Simulation summary

Within ωB97M(2) with measured sublimation enthalpies, the reaction 1/3 AlH3(N(CH3)3)(g) + 1/2 [RhCl(CO)2]2(g) → Rh(s) + 1/3 AlCl3(g) + 1/3 N(CH3)3(g) + 2 CO(g) + 1/2 H2(g) (remark: the same calculation in ωB97M-V missed its lab check) is found to have a ΔHr at 298 K of 0.17 eV.

the formation of Ti5Si3(s) + 10 C6H6(g) + 9 SiCl4(g) + 6 H2(g) from 5 Ti(C6H6)2(g) + 12 SiHCl3(g) was studied in ωB97M(2) with measured sublimation enthalpies and rev-vdW-DF2's formation energy of the solid (remark: the same calculation in ωB97M-V missed its lab check), where its ΔHr at 298 K equals -6.43 eV.